Simulation summary

Al at the coincidence boundary between Cu (001) and TiN (001), one solute atom per 0.83 nm², matched at 13:9 surface cells, rotated by 33.7°, TiN strained by 1.5% and 1.5% by r²SCAN (remark: this method missed its lab check; an idealized interface, with no sites tried inside the TiN) -> Rice-Wang change in work of separation per solute atom, solute on the Cu fracture surface (negative if embrittling) 0.11 eV, work of separation with solute minus that without, per area (solute on the Cu side of the fracture) 0.02 J m-2
pristine Ru(0001), reaction Ru(cymene)(chd) → C16H21Ru* + H* (by C-H scission; Ru(cymene)(chd) = (1,3-cyclohexadiene)(p-cymene)ruthenium) at a full inhibitor layer of acetylacetone (enol) (bound by Hacac → C5H7O2* + ½ H2; 2.5 per nm²), less one molecule per cell,, 1.57 nm² cell, gas at 10 Pa by transition-state theory on rev-vdW-DF2//r2SCAN+rVV10 (remark: not checked against measurements; the top may be a constrained point on the way into the layer; with estimated vibrations) -> Arrhenius activation energy of the reaction from the adsorbed state at 250 °C 0.70 eV, log10(k/s⁻¹) from the adsorbed state at 250 °C 5.6, decadic logarithm of the reaction probability per incident molecule at 250 °C -6.0
Cl-covered Al3Ta(110) surface with Al termination (atomic Cl adlayer), 1.4 nm² cell by RPBE//rev-vdW-DF2 (remark: not checked against measurements; the surface itself rearranges; may be far too high, as forms that rebuild the surface were set aside) -> ΔE_f per adsorbate at 12.9 nm^-2 vs. Cl2(g), mean -1.26 eV
AlCl3 on unpassivated GaSb(110), coverage 0.63 per nm², intact by ωB97M-V//r2SCAN+rVV10 (remark: the same calculation in r2SCAN+rVV10 missed its lab check; counts from the monomer, though the vapour can be largely dimers) -> adsorption energy E_ads (negative = exothermic) -1.88 eV
reaction MoH2Cp2* → MoH2(Cp)* + (Cp)* on Mo(110) precovered with 11.4 H per nm², 1.75 nm² cell by harmonic transition-state theory on rev-vdW-DF2 (remark: this method missed its lab check on clean surfaces' barriers; an adsorbed state may be short-lived; may be too fast, as any rise to the separated fragments isn't counted) -> 200 °C forward rate constant, log10(k/s⁻¹) 12.0, 300 °C forward rate constant, log10(k/s⁻¹) 12.1, 400 °C forward rate constant, log10(k/s⁻¹) 12.1
transformation of Sn(OH)3(OSn(OH)3) into Sn(OH)3(OOH) and Sn(OH)4 by reaction with H2O2 under aqueous conditions, undissociated molecules at 1 mol/L in pure water, no explicit solvent by ωB97M-V/SMD//B3LYP-D4 (remark: checked against only a few measurements) -> free-energy change ΔG from reactants to products at 25 °C 8.7 kJ mol⁻¹, electronic energy difference ΔE_el (products minus reactants) 29.5 kJ mol⁻¹
a-InGaZnO4 (cooling rate 270 K/ps), O atom (bonded to 2 In, 1 Ga and 1 Zn; to 1 In, 1 Ga and 1 Zn without the defect; 3.87 Å from the defect) at an O vacancy (charge +2; the missing O was bonded to 1 In, 1 Ga and 2 Zn; nearest metals Ga at 2.2 Å, In at 2.4 Å, Zn at 2.7 Å, Zn at 2.9 Å and Ga at 3.3 Å) by LAK on r2SCAN geometries (remark: such values missed their lab check; a learned potential made the glass) -> ¹⁷O quadrupole coupling constant (C_Q) -2.58 MHz
anatase TiO2 with 1 In for Ti and 1 P for Ti in 8 formula units, lowest arrangement found, stress-free, space group Cm, the ideal anatase cell's axes a ≤ b, single domain at 0 K and fixed strain by r2SCAN+rVV10 with PBEsol's Born charges and ε∞ (remark: this method missed its lab check; the cell is polar, so this may be a frozen ferroelectric's response) -> dielectric constant along a between fields of ±1 MV/cm 40.9, ΔP_a at E = 1 MV/cm 3.53 μC/cm2, dielectric energy density under a field of 1 MV/cm applied along a 1.75 J/cm³
gas-phase dissociation CF3C≡CF → CF3CC + F, parent molecule: tetrafluoropropyne by PBE0-D3(BJ)//ωB97X-D3(BJ) (remark: not checked against measurements) -> dissociation energy at 0 K 5.73 eV
Ru(cyclo[CH2CHCHCHCHCH]) adsorbed on Ru/Si-terminated CsCl-type RuSi(110) by rev-vdW-DF2 -> nearest-neighbour Ru_ads–Si_surf distance 2.31 angstrom, shortest Ru(adsorbate)–Ru(surface) bond length 2.76 angstrom, maximum Ru–C bond distance in the adsorbate 2.22 angstrom, longest intra-adsorbate C-C bond length 1.51 angstrom
monolayer GaSe-type AlTe on a polar monolayer of α-In2Se3, 1×1 on 1×1 cells, the polar layer strained to fit, the polar layer's dipole towards GaSe-type AlTe, which lies on its fourfold side by rev-vdW-DF2 (remark: not checked against measurements) -> calculated band gap E_g 0.92 eV
β-Si3N4(0001) surface terminated with 6.0 OH nm⁻² and 6.0 NH nm⁻², reaction O-[C3H9Si]* + Hf(NMe2)4 → O-Hf(NMe2)3* + [C3H9Si]NMe2 (Hf(NMe2)4 = tetrakis(dimethylamido)hafnium) at a full inhibitor layer of (dimethylamino)trimethylsilane (bound by SiMe3(NMe2) + H* → SiC3H9* + C2H7N; 2.0 per nm²), less one molecule per cell,, 1.50 nm² cell by ωB97M-V//r2SCAN+rVV10 (remark: not checked against measurements; the slab has a lower form) -> reaction energy before product desorption, relative to the separated reactants -1.22 eV
wurtzite-structure AlN containing 16.7 at.% calcium and 16.7 at.% zirconium relative to total cations, (0001) film at +1% biaxial strain, one quasi-random Al32Ca8Zr8N48 cell, single domain by LDA (remark: not checked against measurements) -> elastic modulus C11 260 GPa, elastic modulus C12 133 GPa, elastic modulus C13 119 GPa, elastic modulus C33 188 GPa, elastic modulus C44 85 GPa
Al2SiO5 (amorphous), reaction Al-O + HF → Al-F + H-O of one molecule with one Al-O bond, at one 1.75 Å bond picked as typical, with the attacked Al bonded to 4 O, and the leaving O to 3 Al at angles of 93° and 146° to the bond by r2SCAN+rVV10 (remark: this method missed its lab check on reaction energies; a learned potential made the glass; other bonds change too; the search is unsure in glasses with a metal) -> E(product) − E(empty glass) − E(free molecule) -0.66 eV
alpha-Al2O3 (R-3c), C on Al's site, charge +3, spin 1, about C1 symmetry, nucleus: Al with 6 O at 1.84 to 2.03 Å, 2.0 Å from the atom with the most spin by PBEsol on HSE06 geometries (remark: the isotropic part lacks core polarization) -> ²⁷Al Fermi contact coupling A_iso -10.2 MHz, axial part b of the aluminum-27 hyperfine interaction (A∥ = A_iso + 2b) -0.19 MHz
amorphous In-Ga-Zn oxide (In:Ga:Zn = 4:2:3), O atom (of a hydroxyl; neighbours Ga at 1.95 Å (which has 4 O), Zn at 2.02 Å (4 O), Zn at 2.25 Å (5 O); H at 0.979 Å; 0.98 Å from the defect) at interstitial H (charge -1; as a hydroxyl; nearest metals Ga at 2.3 Å, Zn at 2.5 Å, Zn at 2.5 Å, Zn at 2.5 Å and Ga at 2.6 Å) by r2SCAN ΔSCF (remark: a learned potential made the glass; it may ionize in a larger cell; metals trap two of the electrons, and in HSE06 such forms are almost never as stable as charge +1; without the cell's charged background, about 0.2 eV higher per unit of positive charge) -> O 1s BE shift vs. mean O BE of the defect-free film 1.89 eV